DFT results

| Formula | Space group | Functional | Remark | Average electron effective mass [mₑ] |
|---|---|---|---|---|
| K2CdGeTe4 | #82 | rMS-RPBEl | doubtful | 0.43 |